DFT results

Pb3Y2MoO9 in P-3m1; GGA-PBEsol; formation energy: -2.1 eV/atom